DFT results

compound; system; theory; remark; d_min(N_ads-Y_surf) [Å]; maximum change in C–N bond length upon adsorption [Å]
aniline adsorbed on fluorinated bixbyite Y2O3(111), with 9.3 F per nm²; adsorbed without dissociation, 0.52/nm²; r²SCAN+rVV10; one of several forms of this termination; 2.61; 0.037